Simulation summary

Sn₂O₃ (tin sesquioxide) in R3̄, rhombohedral, T = 600 K
functional: r2SCAN+rVV10
wavenumber below which modes carry 50% of the heat in a polycrystal with 100 nm grains: 59 cm^-1
wavenumber below which modes carry 90% of the heat in a polycrystal with 100 nm grains: 141 cm^-1

SrHfTe₃ in C2/m, monoclinic, T = 300 K
functional: r2SCAN+rVV10
wavenumber below which modes carry 50% of the heat in a polycrystal with 100 nm grains: 34 cm^-1
wavenumber below which modes carry 90% of the heat in a polycrystal with 100 nm grains: 104 cm^-1

MoO(PO₄) in Cc, monoclinic, T = 300 K
functional: r2SCAN+U
wavenumber below which modes carry 50% of the heat in a polycrystal with 100 nm grains: 75 cm^-1
wavenumber below which modes carry 90% of the heat in a polycrystal with 100 nm grains: 262 cm^-1

Ge2SbS3 in P21/m, at 300 K
functional: r2SCAN+rVV10
wavenumber below which modes carry 50% of the heat in a polycrystal with 100 nm grains: 60 cm^-1
wavenumber below which modes carry 90% of the heat in a polycrystal with 100 nm grains: 130 cm^-1

alpha-cobalt metavanadate, T = 300 K
functional: r2SCAN+U
wavenumber below which modes carry 50% of the heat in a polycrystal with 100 nm grains: 114 cm^-1
wavenumber below which modes carry 90% of the heat in a polycrystal with 100 nm grains: 599 cm^-1

MgVF₄ in Cmmm, orthorhombic, T = 300 K
functional: r2SCAN+U
wavenumber below which modes carry 50% of the heat in a polycrystal with 100 nm grains: 140 cm^-1
wavenumber below which modes carry 90% of the heat in a polycrystal with 100 nm grains: 284 cm^-1

NiPtIrO₆ in P3̄1c, trigonal, T = 300 K
functional: r2SCAN+U
wavenumber below which modes carry 50% of the heat in a polycrystal with 100 nm grains: 92 cm^-1
wavenumber below which modes carry 90% of the heat in a polycrystal with 100 nm grains: 198 cm^-1

Ba₂Cu₃O₅ in Cmmm, orthorhombic, T = 300 K
functional: DFT-r2SCAN
wavenumber below which modes carry 50% of the heat in a polycrystal with 100 nm grains: 85 cm^-1
wavenumber below which modes carry 90% of the heat in a polycrystal with 100 nm grains: 251 cm^-1